Calculated properties

Crystal; Symmetry; System; Method; Result
Zn5S2SeTe2; Cm; -; PBEsol; calculated band-gap energy 0.99 eV
Pt2NiAg; R-3m; (11-20) face, 4.1 Å thick film; r2SCAN; net magnetic moment μ 0.52 μB per atom